Calculated properties

We ran r2SCAN on an O atom (neighbours In at 2.09 Å (which has 5 O), In at 2.14 Å (5 O), In at 2.22 Å (5 O), In at 2.32 Å (5 O); 2.66 Å from the defect) at an O vacancy (charge +2; the missing O was bonded to 3 In; nearest metals In at 2.3 Å, In at 2.5 Å, In at 2.7 Å, Ga at 3.2 Å and Ga at 3.6 Å) in low-density amorphous structure of InGaZnO4 at 4.75 grams per cubic centimetre (remark: such values missed their lab check; a learned potential made the glass) and found that its ¹⁷O quadrupole coupling constant (C_Q) is -3.13 MHz and its asymmetry η_Q of the quadrupole coupling tensor is 0.57.